the reaction CH3CH2CH2* → CH3CHCH2* + H* on N-terminated ε-TaN(10-11) by r2SCAN+rVV10//rev-vdW-DF2 (remark: the same calculation in rev-vdW-DF2 missed its lab check) → ETS − EIS, with the adsorbed reactant as initial state 0.33 eV
dissociation step *SiHCH3 → *CH3 + *SiH on the (110) facet of Mo by r2SCAN+rVV10//rev-vdW-DF2 (remark: the same calculation in rev-vdW-DF2 missed its lab check) → ETS − EIS, with the adsorbed reactant as initial state 1.11 eV
TiNF2(a) → TiF2(a) + N(a) step on the TiN(100) slab with a terminating layer of N and Ti atoms by optB88-vdW//rev-vdW-DF2 (remark: the same calculation in rev-vdW-DF2 missed its lab check) → ETS − EIS, with the adsorbed reactant as initial state 2.84 eV
SiClF* → SiF* + Cl* on Si/Ti-terminated Ti5Si3(0001) by r2SCAN+rVV10//rev-vdW-DF2 (remark: the same calculation in rev-vdW-DF2 missed its lab check; run without spin, with rev-vdW-DF2's change with spin added; the program warned about an electronic state; the barrier may be too low, as DFT didn't follow the whole path) → ETS − EIS, with the adsorbed reactant as initial state 0.53 eV
surface reaction PFO_ads → PO_ads + F_ads on single-crystal Rh(111) by optB88-vdW//rev-vdW-DF2 (remark: the same calculation in rev-vdW-DF2 missed its lab check) → ETS − EIS, with the adsorbed reactant as initial state 0.84 eV
dissociation of adsorbed SiHF2 into adsorbed SiF2 and H on Ni/Si-terminated NiSi(010) (b < a < c setting) by rev-vdW-DF2 (remark: this method missed its lab check) → ETS − EIS, with the adsorbed reactant as initial state 0.25 eV
dissociation step *CCHCO → *CHC + *CO on the (111) facet of Ni by RPBE//rev-vdW-DF2 → ETS − EIS, with the adsorbed reactant as initial state 0.38 eV
formation of Mo(NH)I2* and HI* from Mo(HI)(NH)I2* on the Mo/N-terminated (001) facet of β-phase Mo2N by optB88-vdW//rev-vdW-DF2 (remark: the same calculation in rev-vdW-DF2 missed its lab check; a bond is so stretched that an adsorbate may be little more than its pieces; the program warned about an electronic state; the path may not begin at the reactant's pose; only an estimate, as no saddle converged) → ETS − EIS, with the adsorbed reactant as initial state 0.16 eV